Calculations on MnFeSi2 (P21) with the study of a magnetic slab (r2SCAN) yield a bulk-to-surface increase in magnetic moment Δμ of the most strongly magnetic species of 0.92 μ_B.
With r2SCAN+rVV10, we obtain for Sc2GeSe4 (Fd-3m, cubic) a cell volume per atom of 25.4 Å³/atom.
Calculations on In2GeTe (I-42d, tetragonal) with r2SCAN+rVV10 yield an E_form of the lowest-energy stoichiometric antisite pair of 0.53 eV.
With DFT-r2SCAN, we obtain for Sr2Pd2Pt2P3 (I-4m2) a shear modulus μ of 49 GPa and a Young modulus of 129 GPa.
Calculations on Tb5Au2Bi (I4/mcm) with DFT-r2SCAN yield a D_calc of 10.70 g/cm³, an energy relative to competing phases of 12 meV per atom and a DOS(EF) of 0.80 per eV per atom.
With the study of a defect (r2SCAN+rVV10, against HSE06's band edges), we obtain for fluorine at an interstitial site in ordered InAs0.5P0.5 (P-4m2, tetragonal) a defect formation energy for a midgap Fermi level, minimized over the allowed atomic chemical potentials of 0.78 eV and a formation energy of the interstitial with the Fermi level at midgap, referenced to the pure element of -2.76 eV.
With DFT-r2SCAN, we obtain for ZrTi3As2 (I4mm) a formation energy from the elements of -1.00 eV/atom.
Calculations on Bi2SrNa (P4/mmm, tetragonal) with r2SCAN+rVV10 yield a cell volume per atom of 30.9 Å³/atom.
Calculations on Nb3Tc2 (I4/mmm) with DFT-r2SCAN yield a D_calc of 9.59 g/cm³, an energy relative to competing phases of 0 meV per atom, a cohesive energy of 6.72 eV/atom and a DOS(EF) of 0.41 per eV per atom.
Calculations on ZrTe3 (P21/m) with r2SCAN+D4 yield an exfoliation energy normalised by in-plane area of 18.7 meV Å⁻² and an exfoliation energy per unit area without the van der Waals term of 7 meV Å⁻².
With the study of a defect (r2SCAN, against HSE06's band edges), we obtain for hydrogen at an interstitial site in ferroelectric orthorhombic hafnium oxide a defect formation energy for a midgap Fermi level, minimized over the allowed atomic chemical potentials of 1.28 eV.
Calculations on a neutral Si vacancy in wollastonite (CaSiO3) (P-1) with DFT-r2SCAN yield a change in total cell magnetization due to one vacancy of 0.00 μ_B.